At the r²SCAN level, an O atom (neighbours Ga at 1.85 Å (which has 3 O), Zn at 2.04 Å (5 O), Zn at 2.06 Å (4 O), Zn at 2.09 Å (4 O); 2.77 Å from the defect) at an O vacancy (charge +1; the missing O was bonded to 2 In and 1 Ga; nearest metals Ga at 1.9 Å, In at 1.9 Å, In at 2.5 Å, Zn at 3.2 Å and In at 3.5 Å) in low-density a-InGaZnO₄ model with ρ = 5.53 g·cm⁻³ (remark: a learned potential made the glass; this form is never the stable one in HSE06) shows a spin-up minus spin-down s-electron count in the atomic PAW sphere of 0.006 electrons and a p-electron spin moment of the atom within its PAW sphere of 0.067 electrons.